| compound | space group | system | theory | remark | result |
|---|---|---|---|---|---|
| plutonium(III) oxide | P-3m1, #164 | neutral H interstitial, 30-atom cell | GGA-PBEsol | doubtful | DOS near E_F (about ±0.4 eV) 1.664 states/eV per atom; spin polarization near the Fermi level 99.99 % |
| lithium ytterbium oxide | - | (001) thin film, about 7 Å thick | WC | - | DOS near E_F (about ±0.2 eV) 1.926 states/eV per atom |
| InPd2Zr2Sb | I-42d, #122 | Co substitutional on Pd, 1 in 8 | HSE06 hybrid DFT | doubtful: it includes the strain energy of another functional's geometry | ΔE_sub 1.79 eV |
| huntite-type Fe3LaB4O12 | - | neutral vacant Fe site, 40-atom cell | r2SCAN meta-GGA | not the ground state | average nearest-neighbor outward relaxation at the defect site 0.199 Å; maximum host-atom displacement 0.344 Å |
| Ce2Li3C4O12F | P63/mmc, #194 | - | SevenNet-0 (machine-learned potential) | - | ΔE_f -2.18 eV atom⁻¹ |
| (11-20) Ca4Sr2Ba surface | P3m1, #156 | 6.0 Å film | AM05 | - | DOS near E_F (about ±0.2 eV) 0.940 states/eV per atom |
| AlGaCu2Pd2Zr2 | P-4m2, #115 | - | GGA-PBEsol | - | DOS near E_F (about ±0.4 eV) 0.415 states/eV per atom; Voigt–Reuss–Hill shear modulus 30.56 GPa; E_Hill 86.00 GPa; C11 207.3 GPa; C12 110.5 GPa; C13 144.4 GPa |
| Au4Ta | I4/mmm, #139 | - | SCAN+rVV10 | - | V/N 16.9 Å^3/atom |